Task: estimate the r²SCAN+U result for rutile-type manganous fluoride.
Answer: net magnetic moment per magnetic atom with unconstrained spin directions 0.00 Bohr magnetons

Q: What does r²SCAN+U+rVV10 give for K2Mn3I8 in R-3m?
A: The net magnetic moment per magnetic atom with unconstrained spin directions is 5.00 Bohr magnetons.